Simulation summary

The (110) surface of zinc-blende BP [F-43m] (slab: large) was studied in the study of adsorption in HSE06 (starting from r2SCAN's structures), where its HSE06 ΔE_ads(H) equals -0.27 eV.
Within r2SCAN+rVV10, BaCs7SiAs7S16 [P1] is found to have a net spin moment of 0.0 μB/atom.
A neutral Hf-site vacancy in HfY2S5 [C2/m] was studied in r²SCAN, where its vacancy-induced change in total magnetic moment equals 0.00 Bohr magnetons.
strontium orthoborate [R-3c] was studied in r2SCAN+U ΔSCF, scaled to measurement, where its estimated E_abs (Ce³⁺, lowest 4f→5d) equals 3.43 eV.
Within r²SCAN, GaIn3SeS5 [P3m1] is found to have an average volume per atom of 24 Å^3/atom.
Cd7Hg7GdLiTe8Se8 [Pm] was studied in r2SCAN+rVV10 (remark: the magnetic order is undecided), where its largest local moment equals 6.99 Bohr magnetons, its magnetization equals 0.08 T and its energy of the lowest non-ferromagnetic order relative to the ferromagnetic state equals 0.0 meV per magnetic atom.
HgBaS2 [Pa-3] was studied in r2SCAN+rVV10, where its shear modulus equals 12 GPa and its Young's modulus equals 31 GPa.
Ti5Ta2Si2N10 [P-3m1] was studied in GGA-PBEsol, where its average volume per atom equals 10 Å^3/atom.
Within r2SCAN+rVV10, beryllium [P63/mmc] (face: (0 0 1)) is found to have an area fraction of {0001} facets in the Wulff shape of 19 %.
Within r2SCAN+U+rVV10, the (0 0 1) facet of copper metagermanate [C2/m] is found to have a surface energy of 0.3 J m⁻².
Within r²SCAN, Au3Lu3Sb4 [I-43d] is found to have a formation energy from the elements of -0.8 eV per atom.
W11SnLu7SbO48 [P1] was studied in HSE, where its calculated direct gap Eg^dir equals 5.38 eV and its calculated E_gap with SO coupling equals 5.33 eV.
Within r²SCAN, B37N35 [Pm] is found to have an average volume per atom of 9 Å^3/atom.
WNbHf2C4 [Pmmn] was studied in r²SCAN, where its calculated VBM–CBM gap equals 0.0 eV.
Within r2SCAN+rVV10, the (0 0 1) facet of Y2CaO2 [I4/mmm] is found to have a surface energy of 0.8 J m⁻².
CdSnO2(OH)2 [C2/m] (scheme: MBD-FI, parts: layers) was studied in HSE06+MBD-FI (on r2SCAN+rVV10's structures), where its exfoliation energy at the HSE06+MBD-FI level equals 59.8 meV/Å².
Within RPBE, the (1 1 1) facet of CrB-type nickel monoboride is found to have a DFT (RPBE) adsorption energy for H* of -0.26 eV.
Within r²SCAN, CuMoO4-III [P-1] is found to have a largest local moment of 0.65 Bohr magnetons, a magnetization of 0.00 T and an energy of the lowest non-ferromagnetic order relative to the ferromagnetic state of -22 meV per magnetic atom.
Within G0W0@r2SCAN, GeSi4H2I [C2/m] (start: r²SCAN) is found to have a smallest direct energy gap from single-shot GW with r²SCAN orbitals and eigenvalues of 2.44 eV and a G₀W₀/r²SCAN gap difference Eg(direct) − Eg(fundamental) of 0.19 eV.
The (1 0 0) facet of Ca9Ge2S8 [Cm] was studied in r²SCAN (remark: may be polar), where its surface energy equals 0.5 J m⁻².
Cd4ZnO5 [Cmc21] was studied in r2SCAN+rVV10, where its average volume per atom equals 13 Å^3/atom.
Within rev-vdW-DF2, tantalum(IV) telluride [C2/m] is found to have a density ρ of 9.16 g/cc, a decomposition energy (negative if stable) of 17 meV per atom and an electronic DOS g(EF) of 0.48 per eV per atom. Measurements on TaTe2 (monoclinic, C2/m) find a density of 9.4 g/cm³ (298 K).
AuNa3 [Cmcm] was studied in r2SCAN+rVV10, where its density ρ equals 4.14 g/cc, its decomposition energy (negative if stable) equals 21 meV per atom, its atomisation energy per atom equals 1.96 eV per atom and its electronic DOS g(EF) equals 0.29 per eV per atom.
The (011) surface of FeSbO4 [P2/c] was studied in r²SCAN, where its surface energy equals 1.1 J m⁻².